compound  symmetry  system  functional  remark  result  experiment
AgCaGe2  -  thin (010)-oriented layer, ~8 Å thick, indexed on the ordered crystal's axes  HSE06  -  density of electronic states g(E) within roughly 0.2 eV on either side of the Fermi level 0.375 states/eV per atom  -
GeLa2MgO6  R-3  substitutional chromium on the germanium site, sublattice concentration 1/4  PBEsol  -  net magnetic moment of the simulation cell (spin only) 2 μB; maximum site-projected spin moment 1.657 μB  -
AsI6MnTl  P312  -  HSE06  -  computed bandgap 2.17 eV  -
V2MoMn  F-43m  (110) surface, 4.2 Å film  N12  doubtful: it includes the strain energy of another functional's geometry  surface energy 2.95 J/m^2  -
BiO2Zr2  I4/mmm  neutral zirconium on the bismuth site, 25-atom supercell, elemental reference states  rSCAN  doubtful: it includes the strain energy of another functional's geometry  ΔEf 2.73 eV  -
S5SeSn2V  Cm  nanosheet, 2-layer-thick film  MGGAC  -  maximum site-projected spin moment 1.280 μB  -
Ag2CoNi3Sb8  Cm  -  PBEsol  -  average distance from Co to its 8 nearest neighbors 2.704 angstrom; average distance from Ni to its 8 nearest neighbors 2.724 angstrom  -
Al2Ru  I4/mmm  (001)-oriented surface, film thickness 12.6 Å  revTPSS  doubtful  work function 2.97 eV  -
ordered Hg0.5Zn0.5Se  Pmn2_1  neutral selenium vacancy (next to 1 Hg and 3 Zn), cell size N_atoms = 32  B3LYP+SOC  -  computed largest spacing between adjacent energy levels near the Fermi level 1.543 eV; computed HOMO-LUMO energy gap ΔEHL 1.543 eV  -
MgZn2O3  C2221  -  r2SCAN  -  lattice parameter along the a axis 4.536 angstrom; cell parameter along the b axis 13.68 angstrom; c-axis lattice parameter 4.562 angstrom  -
Ni2Si  P-62m  (10-10)-oriented surface, film thickness 16.6 Å  r2SCAN+rVV10  -  computed bandgap 0.00 eV  bulk Ni2Si (Pnma): band gap = 0 eV (metallic, no gap)
Pt5Zn  P4/mmm  -  optB88-vdW  -  density of electronic states g(E) within roughly 0.4 eV on either side of the Fermi level 1.067 states/eV per atom  -
Cu5Co2PtNi6  Cm  -  PET-OMat-S (machine-learned potential)  doubtful: the cell and its end members may not have kept one structure  ΔE_mix vs. Cm Cu5Co3Ni6 and Cm Cu5Pt3Ni6 11.53 meV/atom  -
Co2AuS4  I41/amd  neutral S vacancy, 28-atom cell  PBEsol  -  density of electronic states g(E) within roughly 0.4 eV on either side of the Fermi level 0.469 states/eV per atom  -
V3SnO8  P2  Ta substituting for V (site 2 of 3), 1 in 6  r2SCAN  -  energy of substitution -1.82 eV  -
Ga2O4Zn  Imma  neutral zinc vacancy, cell size N_atoms = 28  r2SCAN  -  maximum site-projected spin moment 0.255 μB  -